the gas-phase ion-pair formation e⁻ + IrCl4 → IrCl3⁺ + Cl⁻ + e⁻ by ωB97M-V//ωB97X-D3(BJ) (remark: not checked against measurements; a ground state's spin is unsure) → thermodynamic threshold energy at 0 K 8.09 eV